DFT results

Calculations on Nb5Mo3 in P4/mmm (-2.4% uniaxial strain along [001]) with SOGGA yield a mean atomic volume of 16.3 Å^3/atom.